{"formula": "HfZr3O8", "sg": "Amm2, #38", "case": "nitrogen replacing oxygen (site 2 of 6), with 12.5% nitrogen", "xc": "SCAN", "total spin moment per cell [Bohr magnetons]": 1, "maximum local spin moment [Bohr magnetons]": 0.559}